Simulation summary

Within PBE, an atomically thin sheet of Si2AsP (+2% biaxial strain in its plane) (remark: doubtful) is found to have an electron affinity of 3.99 eV.

An atomically thin sheet of WSSe was studied in SCAN (remark: doubtful), where its electron affinity equals 3.74 eV.